Crystal & Space group & Case & Method & Remark & Result \\
\hline
SnO2 (P42/mnm) doped on the Sn site at an atomic ratio As/(As+Sn) of 4.17% (1.1×10²¹ cm⁻³) & - & periodically doped with neutral impurities, r2SCAN cell parameters from before doping, excluding SOC & TASK on r2SCAN geometries & not checked against measurements & shift of the valence band edge on doping (aligned at the host's cores) 0.016 eV; spectral weight kept by the valence band edge 98 %; share of the valence band edge on As 0.0 %; shift of the conduction band edge on doping (aligned at the host's cores) -0.388 eV; spectral weight kept by the conduction band edge 88 %; share of the conduction band edge on As 8.2 % \\
β-Ga2O3:H (C2/m) with [H] = 3.2×10²¹ cm⁻³ (5.56% of the O sites) & - & ordered array of neutral impurities, 3 nearest-neighbor Ga of which 1 tetrahedral, pure host's r2SCAN lattice, local symmetry C_s, spin-orbit coupling neglected & LAK on r2SCAN geometries & not checked against measurements; another form is close in energy, and other methods may prefer it; its carriers are neither clearly free nor bound & dopant scattering potential for electrons (rms matrix element times cell volume, between states 0.87 Å⁻¹ apart and 1.74 eV from the band edge) 150 eV Å³ \\
gas-phase dissociative ionization e⁻ + Hdmpd → CH3CCHC(CH2)CH3⁺ (rearranged) + CH3 + 2 e⁻ & - & parent molecule: 2,4-dimethyl-1,3-pentadiene & r2SCAN-D4//ωB97X-D3(BJ) & - & thermochemical threshold energy at 0 K 9.72 eV \\
ordered Hf0.5Zr0.5O2 & P21 & C(Zr) defect, atomically ordered alloy & r2SCAN with HSE06 band edges & the carriers may be the host's own; a charge may not be stable; a further charge may be stable & highest stable charge 4 e; lowest stable charge -4 e \\
Si2CN4 (silicon carbodiimide nitride) & Aea2 & Sb(Si) defect & r2SCAN & - & Bader charge of the Sb atom (defect charge +1) 2.61 e; Bader charge of the Sb atom (defect charge -1) 1.78 e \\
Ge in place of one Cu atom in the top plane of the Cu(100) surface & - & - & BEEF-vdW on rescaled rev-vdW-DF2 geometries & the same calculation in rev-vdW-DF2 missed its lab check on pure metals & substitution energy (Ge taken from solid Ge, Cu returned to solid Cu) -0.44 eV; segregation energy (from the like site 5.4 Å deep, negative if this site is favored) -0.45 eV \\
O interstitial in amorphous In-Zn-O (In:Zn = 2:1) & - & at a site where it rests at charge 0 as a peroxide ion, with O bonded to In at 2.22 Å, In at 2.25 Å, and O bonded to In at 2.22 Å, In at 2.31 Å, Zn at 2.40 Å & HSE06 (relaxed in HSE06) & a learned potential made the glass; not checked against measurements, and a related check on crystals missed; one site in one model & effective correlation energy U -0.72 eV \\
a-In–Ga–Zn–O with cation ratio In:Ga:Zn = 1:3:6 & - & Zn atom (neighbours O at 1.86, 1.91 and 1.93 Å; nearest metal Ga at 3.03 Å; 2.18 Å from the defect) at an O vacancy (charge +1; the missing O was bonded to 1 In, 2 Ga and 1 Zn; nearest metals Ga at 1.7 Å, Zn at 2.2 Å, In at 2.6 Å, Ga at 2.8 Å and Ga at 3.1 Å) & HSE06 on r2SCAN geometries & not checked against measurements; a learned potential made the glass; the isotropic part lacks core polarization; this form is never the stable one in HSE06 & isotropic ⁶⁷Zn hyperfine coupling 23.9 MHz; principal ⁶⁷Zn hyperfine value (smallest in size) 20.6 MHz; principal ⁶⁷Zn hyperfine value (middle in size) 21.8 MHz; principal ⁶⁷Zn hyperfine value (largest in size) 29.4 MHz \\